First-principles data

compound & symmetry & case & functional & remark & result \\
\hline
Ta$_{7}$Cr$_{6}$ & - & slab model of the (10$\bar{1}$1) surface, thickness ~8 Å, W replacing the outermost Cr atoms & DFT-PBEsol & - & E$_{vac}$ − E$_{F}$ 4.26 eV \\
CuAg$_{3}$Nb$_{4}$O$_{12}$ & No. 1 & - & DFT-PBEsol & doubtful & directionally averaged hole effective mass (harmonic mean) 3.829 m_e \\
Sr$_{3}$Al$_{2}$Hf$_{3}$O$_{12}$ & No. 146 & $\mathrm{V_{O}}$[0] defect (site 1 of 4), cell size N$_{atoms}$ = 40 & HISS & - & calculated largest spacing between adjacent energy levels near the Fermi level 3.156 eV; calculated highest occupied to lowest unoccupied eigenvalue gap 3.035 eV \\
MgPbP2 & I-42d & - & DFT-r2SCAN & - & bulk modulus 55 GPa \\
LaTaSi$_{3}$ & No. 194 & - & PET-OMAD-S (machine-learned potential) & - & bulk modulus 124 GPa \\
SrZnGa & No. 194 & (11$\bar{2}$0) face, thickness t = 4.5 Å & HISS+SOC & - & calculated bandgap energy 0.00 eV \\
PtAg$_{3}$ & No. 221 & (311) face, thickness t = 6.0 Å & DFT-HSE06 & - & E$_{vac}$ − E$_{F}$ 4.30 eV \\
Sc4Rh5In & P4/mmm & (110) surface, 9.1 Å film & vdW-DF2 & - & E$_{vac}$ − E$_{F}$ 4.40 eV \\
ZrAuGa & No. 187 & (11$\bar{2}$0) face, thickness t = 8.7 Å & DFT-HSE06 & - & calculated bandgap energy 0.00 eV \\
alpha-cobalt & No. 194 & $\mathrm{Sc_{Co}}$ defect, 1 out of 36 & DFT-PBEsol & - & substitution energy 0.09 eV \\
Co$_{4}$Al$_{5}$Si & No. 12 & - & PET-OMat-S (machine-learned potential) & - & E$_{form}$ -0.48 eV per atom \\
ZrPt$_{4}$S$_{5}$Se$_{5}$ & No. 8 & - & r²SCAN+D3(BJ) & - & electron effective mass 0.48 m_e \\
TiNbAu & No. 129 & (001) face, thickness t = 9.2 Å & DFT-HSE06 & - & calculated bandgap energy 0.00 eV \\
Ba$_{2}$AuP & No. 166 & (11$\bar{2}$0) face, thickness t = 18.5 Å & HSEsol+SOC & - & calculated bandgap energy 0.85 eV \\
FeNi2 & P-3m1 & neutral Fe-on-Ni antisite, 27-atom cell, Fe-rich & OFR2 & doubtful: it includes the strain energy of another functional's geometry & defect formation energy 0.04 eV \\
NbW3S4Se4 & P-6m2 & neutral W-on-Se antisite (site 2 of 2), 36-atom cell & DFT (LDA) & - & electronic density of states near the Fermi level (within about 0.4 eV) 0.322 states/eV per atom \\
Ba$_{2}$Ir$_{2}$SnSi & No. 99 & $\mathrm{Sb_{Sn}}$ defect, 1 out of 4 & DFT-PBEsol & - & electronic density of states near the Fermi level (within about 0.4 eV) 0.606 states/eV per atom \\
germanium diselenide (GeSe$_{2}$) & No. 122 & $\mathrm{Li_{Ge}}$ defect, 1 out of 10 & r²SCAN+rVV10 & - & substitution energy 1.56 eV \\
Mg$_{3}$Au$_{2}$In & No. 123 & (101) face, thickness t = 12.5 Å & DFT (LDA) & - & electronic density of states near the Fermi level (within about 0.2 eV) 0.356 states/eV per atom \\
Mg$_{3}$Hf$_{2}$TiN$_{6}$ & - & slab model of the (100) surface, ca. 13 Å thick, in the ordered crystal's own setting & DFT-HSE06 & - & calculated min. direct gap 2.002 eV \\
WAl & P4/nmm & (100) surface, 13.0 Å film & rev-vdW-DF2 & doubtful: it includes the strain energy of another functional's geometry & surface energy 2.90 J m-2 \\
MgMoF$_{6}$ & No. 12 & - & vdW-DF-C09 & - & volume 12.7 Å³ per atom \\
La$_{3}$ZnIn$_{2}$ & No. 164 & (10$\bar{1}$0) face, thickness t = 9.4 Å & DFT-HSE06 & - & calculated bandgap energy 0.00 eV \\
Sr$_{4}$O$_{3}$F$_{2}$ & No. 12 & (010) face, thickness t = 5.4 Å & DFT-PBEsol & - & electron affinity χ 1.68 eV \\